Computed values

When Ti2Cr4Ge3C3 (C2/c) is calculated with r²SCAN, the electrons per atom (filled shells, Ge 4p) is 2.8, the band centre from the Fermi level (filled shells, Ge 4p) is -3.83 eV, the electrons per atom (filled shells, C 2p) is 3.3 and the band centre from the Fermi level (filled shells, C 2p) is -4.51 eV.
We ran r2SCAN+U on CsMnP4O12 (P21) and found that its mean spins with what they induce (Mn) is 4 μB.
When TiPdZn₂ (F4̄3m) is calculated with r²SCAN, the colour CIELAB (L*) is 73, the colour CIELAB (a*) is 5, the colour CIELAB (b*) is 6 and the colour CIELAB (C*) is 8.
When MgCu₂In₂ (Pmmn) is calculated with r²SCAN, the colour CIELAB (L*) is 82, the colour CIELAB (a*) is 2, the colour CIELAB (b*) is -6 and the colour CIELAB (C*) is 6.